First-principles data

Crystal; Case; Method; Remark; Initial-state Ga 1s core-level binding energy shift relative to the Ga average in the defect-free film [eV]; Initial-state Ga 1s core-level binding energy shift relative to the same atom in the defect-free structure [eV]
amorphous In-Ga-Zn-O (In:Ga:Zn = 1:4:1); "Ga atom (bonded to 5 O; 2.33 Å from the defect) at interstitial H (charge -1; as a hydroxyl; nearest metals Zn at 2.3 Å, Ga at 2.3 Å, In at 2.5 Å, Ga at 2.8 Å and Ga at 3.0 Å)"; r²SCAN; "not checked against measurements; a learned potential made the glass; metals trap two of the electrons, and in HSE06 such forms are almost never as stable as charge +1; without the cell's charged background, about 0.2 eV higher per unit of positive charge; with the core hole its sign may differ"; -0.26; -0.06
a-GaZnO (Ga:Zn = 1:1); "Ga atom (bonded to 4 O; 3.87 Å from the defect) at interstitial H (charge -1; as a hydroxyl; nearest metals Zn at 2.6 Å, Ga at 2.6 Å, Zn at 2.7 Å, Zn at 2.8 Å and Ga at 2.9 Å)"; r²SCAN; "not checked against measurements; a learned potential made the glass; metals trap two of the electrons; without the cell's charged background, about 0.2 eV higher per unit of positive charge; with the core hole its sign may differ"; 0.05; -0.01
a-GaZnO (Ga:Zn = 5:1); "Ga atom (bonded to 4 O; 3.46 Å from the defect) at an O vacancy holding one H (charge +1; as H on metal; the missing O was bonded to 3 Ga; nearest metals Ga at 1.8 Å, Ga at 2.1 Å, Ga at 2.9 Å, Ga at 3.1 Å and Ga at 3.7 Å)"; r²SCAN; "not checked against measurements; a learned potential made the glass; includes a lasting rearrangement of the glass; without the cell's charged background, about 0.2 eV higher per unit of positive charge; with the core hole its sign may differ"; -0.33; -0.32
a-InGaO (In:Ga = 1:5); "Ga atom (bonded to 4 O; 2.63 Å from the defect) at interstitial H (charge -1; as H on metal; nearest metals Ga at 1.5 Å, Ga at 2.2 Å, Ga at 2.6 Å, Ga at 3.2 Å and Ga at 3.3 Å)"; r²SCAN; "not checked against measurements; a learned potential made the glass; usually not the lowest form at this charge; without the cell's charged background, about 0.2 eV higher per unit of positive charge; with the core hole its sign may differ"; -0.18; 0.07
amorphous Ga₂O₃; "Ga atom (bonded to 4 O; 3.76 Å from the defect) at an O vacancy holding two H (charge +2; as one H on metal and a hydroxyl; the missing O was bonded to 3 Ga; nearest metals Ga at 1.7 Å, Ga at 2.1 Å, Ga at 2.9 Å, Ga at 3.3 Å and Ga at 3.4 Å)"; r²SCAN; "not checked against measurements; a learned potential made the glass; without the cell's charged background, about 0.2 eV higher per unit of positive charge; with the core hole its sign may differ"; 0.31; 0.24